hexagonal CaCu4Ni (space group P-6m2) / LDA / density of states within about 0.4 eV of the Fermi energy 0.372 states/eV per atom
CrB-type SiY, Lu_Y, substitution level 1/16 / HSE06 / density of states within about 0.4 eV of the Fermi energy 0.403 states/eV per atom
monoclinic Ag2Au6Zn3 (space group C2/m) / PBEsol / density of states within about 0.4 eV of the Fermi energy 0.254 states/eV per atom
B2 NiAl (space group Pm-3m), Ag substituting for Al, 1 in 16 / r2SCAN-L / density of states within about 0.4 eV of the Fermi energy 0.462 states/eV per atom